Task: estimate the DFT-r2SCAN result for tetragonal ScZr2P2 (space group P4/mbm, #127).
Answer: worst-axis ρ_0λ 60.8 ×10⁻¹⁶ Ω m²

Q: What does DFT-r2SCAN give for Ni8Zn2In (space group C2/m)?
A: The worst-axis ρ_0λ is 12.6 ×10⁻¹⁶ Ω m² and the current spin polarization is 68 %.

Task: estimate the DFT-r2SCAN result for Mg4IrCu (space group I422).
Answer: worst-axis ρ_0λ 41.4 ×10⁻¹⁶ Ω m²

Q: What does DFT-r2SCAN give for tetragonal NdRhIn5 (space group P4/mmm, #123)?
A: The worst-axis ρ_0λ is 26.4 ×10⁻¹⁶ Ω m².